HSE06 hybrid DFT gives interstitial Sc (Sc_i) in Si-I (charge +1, spin 1, about C3v symmetry) (remark: the ground state is unsure) a net spin magnetization summed over all Sc sites of 0.56 electrons and a net spin magnetization summed over all Si sites of 1.44 electrons.